PBEsol predicts that the scandium tungsten carbide ScWC [No. 74] has a bulk modulus B0 of 162 GPa. r²SCAN gives the lutetium tantalum tin carbide Lu2TaSnC2 [No. 194] a bulk modulus B0 of 141 GPa. r2SCAN+rVV10 gives the magnesium rhodium silicide MgRh2Si [No. 225] a bulk modulus B0 of 206 GPa. r2SCAN+U gives the strontium yttrium iron oxide Sr2YFe3O8 [No. 123] a bulk modulus B0 of 149 GPa.